compound & symmetry & case & theory & remark & result \\
\hline
arsenic selenide & C2/m & nanosheet, thickness of 3 layers & RPBE+D3 & - & CBM depth below vacuum 4.30 eV \\
ordered Sn$_{0.4}$Ge$_{0.6}$(100) slab & C2/m & film thickness: 18.7 Å, termination: H & PBEsol & doubtful: it includes the strain energy of another functional's geometry & surface formation energy with respect to the bulk and H$_{2}$ molecules 0.435 J m⁻² \\